First-principles data

MACE-MPA-0 (machine-learned potential) gives GeTeO4 (No. 65) an E_f of -1.3 eV/atom.

PET-OMat-S (machine-learned potential) predicts that RbAu4Tl6 (P-6m2) has an E_f of -0.1 eV/atom.